Calculated properties

| compound | space group | system | functional | remark | result |
|---|---|---|---|---|---|
| (110) Pt3AuZn4 surface | P4/mmm, tetragonal | film 4.0 angstroms in thickness | PBEsol | - | work function 4.83 eV |
| (100) InAsO4 surface | I41/amd, tetragonal | film 10.3 angstroms in thickness | WC | - | electron affinity 5.95 eV |
| Hf4TiV2N7 | R3m, rhombohedral | Nb atom occupying a Hf lattice site (Nb_Hf) (site 4 of 4), 25% Nb-doped | r2SCAN | not the ground state; doubtful | density of states within about 0.4 eV of the Fermi level 0.470 states/eV per atom |
| Al5N3O3 | Pmm2, orthorhombic | P atom occupying an O lattice site (P_O) (2-fold site), sublattice concentration 1/12 | r2SCAN | - | substitution energy 6.10 eV |
| NiAl2 | - | (100)-oriented slab, ~8 Å thick ({100} of the parent tetragonal lattice), outermost Al replaced by Ga | optB88-vdW | - | work function 4.60 eV |
| Zr3Ti3NiSb2 | P31m, trigonal | neutral Sb antisite on the Ti site (Sb_Ti), calculated in a cell of 27 atoms | r2SCAN | - | density of states within about 0.4 eV of the Fermi level 0.795 states/eV per atom |
| ScVF6 | Fm-3m, cubic | - | PBEsol | - | density of states within about 0.4 eV of the Fermi level 0.490 states/eV per atom; spin polarisation near the Fermi level 100 %; largest spin moment on one atom 1.587 μB |
| rh-In2O3 | - | As atom occupying an O lattice site (As_O), sublattice concentration 1/24 | LDA | - | net spin moment of the cell 1.06 μB; largest spin moment on one atom 0.528 μB |
| Ga6Te3SeS2 | Cm | sheet, 1 layer | rVV10 | - | calculated band gap 1.44 eV |
| Pt4PdS8 | R-3m, rhombohedral | neutral vacant Pt site (Va_Pt) (site 2 of 2), calculated in a cell of 26 atoms | LDA | - | density of states within about 0.4 eV of the Fermi level 0.230 states/eV per atom |
| CmAs | Fm-3m | (001) surface, 8.7 Å film | optB86b-vdW+SOC | doubtful: it includes the strain energy of another functional's geometry | surface energy 0.92 J/m² |
| IrPTe | Pca21, orthorhombic | - | r2SCAN | - | lattice constant a 6.065 Å; lattice constant b 6.100 Å; lattice constant c 6.056 Å |
| Mg3ZrIr4 | P4/mmm, tetragonal | neutral Zr antisite on the Mg site (Zr_Mg) (site 1 of 3), calculated in a cell of 32 atoms | r2SCAN | - | density of states within about 0.4 eV of the Fermi level 0.321 states/eV per atom |
| Nb8Ir | Fmmm, orthorhombic | - | PET-OMAD-S (machine-learned potential) | without LO-TO splitting | top optical phonon 212 cm⁻¹ |
| La2Pd4Zn3In | P-4m2 | neutral La interstitial, 30-atom cell, from the pure elements | r2SCAN | doubtful: the cell's symmetry or starting geometry may have kept it from a lower structure | defect formation energy 3.26 eV |
| In3GaAl3P7 | Imm2, orthorhombic | neutral In antisite on the Al site (In_Al) (site 1 of 3), 28-site supercell, all Δμ = 0 relative to the elemental phases | r2SCAN+D4 | - | defect formation energy 0.73 eV |
| (100) CrIr surface | Pmma, orthorhombic | film 10.4 angstroms in thickness | HSE06 | - | density of states within about 0.2 eV of the Fermi level 0.638 states/eV per atom |
| InAl5P6 | C222, orthorhombic | neutral P self-interstitial (P_i), calculated in a cell of 24 atoms | vdW-DF3-opt1 | - | calculated widest gap near the Fermi level 0.264 eV; calculated gap between filled and empty levels 0.000 eV |
| Ga6Se5S | - | nanosheet | r2SCAN | doubtful | electron affinity 3.61 eV |
| WSeTe | Pmmn, orthorhombic | - | HISS | - | calculated widest gap near the Fermi level 1.348 eV; calculated gap between filled and empty levels 1.348 eV |
| VMo4 | C2/m | (100) surface, 18.9 Å film | HSE06 | - | work function 4.14 eV |
| W3MoS4Te4 | Cm | - | rVV10 | without LO-TO splitting | top optical phonon 384 cm⁻¹ |
| Hf4ZnGaN2 | P-6m2, hexagonal | neutral vacant Zn site (Va_Zn), calculated in a cell of 32 atoms | r2SCAN | - | mean outward shift of the defect site's first shell of neighbours -0.025 Å; largest shift of a host atom 0.135 Å |
| Zr3NbS8 | R-3m, rhombohedral | nanosheet, 1-layer slab | HSE12s | - | work function 5.46 eV |
| Ca2Ir3PtSi4 | C222 | Mn substituting for Ir (4-fold site), 1 in 9 | PBEsol+DMFT | - | largest lasting moment of a d shell in the paramagnet 2.582 μB; largest instantaneous moment of a d shell 3.010 μB |
| SrSO2 | Aea2, orthorhombic | - | PBEsol | - | energy of formation -1.96 eV per atom |
| Li2BrI | I-42d | (110) surface, 6.4 Å film | HSEsol | - | ionization potential 7.28 eV |
| Mg2Pd5Ag4Au | Cm, monoclinic | - | EAM (force field) | - | shear modulus (Hill average) 28.23 GPa; Young's modulus (Hill average) 77.92 GPa; highest zone-centre vibration of the computed cell 313.9 cm⁻¹; energy of mixing from Mg2Pd5Au5 and Mg2Pd5Ag5 in the C2/m structure 4.065 meV/atom; Poisson's ratio (Hill average) 0.380; longitudinal speed of sound in a polycrystal 3.811 km/s |
| (001) Mg2La2Sb2N surface | I4/mmm, tetragonal | film 8.0 angstroms in thickness | r2SCAN | - | work function 1.71 eV |
| (10-10) Rh2Ni surface | P-3m1, trigonal | film 6.8 angstroms in thickness | HSE06 | doubtful: it includes the strain energy of another functional's geometry | surface energy 2.13 J/m² |
| Hf2TiS4Se2 | P-3m1 | Cl substituting for S (next to 3 Ti), 25% Cl | LDA | - | net spin moment of the cell 0.920 μB; largest spin moment on one atom 0.643 μB |
| CaPdCd | Pnma, orthorhombic | neutral Pd antisite on the Cd site (Pd_Cd), calculated in a cell of 24 atoms | LDA | - | density of states within about 0.4 eV of the Fermi level 0.409 states/eV per atom |